r2SCAN+rVV10 predicts that 2H-WSe2:Tc (P63/mmc, [Tc] = 6.7×10²⁰ cm⁻³, 4.17% of W sites) (bulk layered crystal, periodic array of neutral dopants, at the undoped r2SCAN+rVV10 lattice, a competing form, site symmetry -6m2) (remark: not checked against measurements) has an energy relative to the preferred form with site symmetry mm2 of 0.09 eV, a mean nearest-neighbor distance of Tc of 2.513 Å, a displacement of Tc from the lattice site of 0.00 Å and a magnetic moment per dopant of 0.70 μB.